Calculated properties

Formula & Space group & Case & Theory & E$_{vac}$ − E$_{F}$ [eV] \\
\hline
TiTaC2 & R-3m & (11-20) surface, 9.3 Å film & GGA-PBEsol & 4.07 \\